DFT results

| Compound | Space group | Theory | Real dielectric function ε_1(633 nm) | Imaginary part of the dielectric function at 633 nm |
|---|---|---|---|---|
| Cu3ZnGe | R-3m | r²SCAN | -22 | 23 |
| RhZn4 | I4/m | r²SCAN | -3.3 | 21 |
| Mg8PdAg2 | C2/m | r²SCAN | -19 | 21 |
| Pd | Fm-3m | r²SCAN | -17 | 19 |
| La2CuZn4Ge3 | P-4m2 | r²SCAN | 5.3 | 25 |
| CaNi2Sb2 | I4/mmm | r²SCAN | 2.4 | 14 |
| MgAu6Zn5 | Immm | r²SCAN | -14 | 16 |
| Sc3ZnN | R-3c | r²SCAN | 6.5 | 15 |